DFT results

crystal	case	functional	remark	Et − Ev (+5/+4), In₀.₅Ga₀.₅As [eV]	Et − Ev (+5/+3), In₀.₅Ga₀.₅As [eV]	Et − Ev (+4/+3), In₀.₅Ga₀.₅As [eV]	Et − Ev (+3/+1), In₀.₅Ga₀.₅As [eV]	Et − Ev (+2/+1), In₀.₅Ga₀.₅As [eV]
an As vacancy with added 2 H near the interface of Al2O3 on As-terminated In0.5Ga0.5As(001)	1.1 Å into the In0.5Ga0.5As from interface 1, the upper As-terminated (001) face of In0.5Ga0.5As against Al2O3	TASK	one site in one model; one charge is only metastable; the passivant doesn't stay bonded at the defect; its depth differs with its charge; the same calculation in HSE06 missed its lab check	-0.12	-0.85	-1.57	-0.77	-1.69